{"compound": "hcp Cu", "space_group": "P63/mmc", "method": "PET-OMat-S (machine-learned potential)", "elastic tensor component C44 [GPa]": 40.96}
{"compound": "GeC", "space_group": "R-3m", "system": "on the lattice of SiC", "method": "PBE", "elastic tensor component C44 [GPa]": 92.46}